First-principles data

compound & system & method & remark & E$_{f}$ (q = -1) [eV] \\
\hline
interstitial F in amorphous InGaZnO4 of low density (5.24 g/cm³) & at a site where it rests at charge -1 as a fluoride ion, with F bonded to Zn at 2.21 Å, In at 2.22 Å, In at 2.63 Å, Fermi level at the conduction band minimum, against ½F2 & HSE06 (relaxed in HSE06) & a learned potential made the glass; not checked against measurements; one site in one model & -3.52 \\